alpha-nickel molybdate, +2.4% (001) biaxial strain
functional: HISS
total magnetic moment per atom: 0.33 μB/atom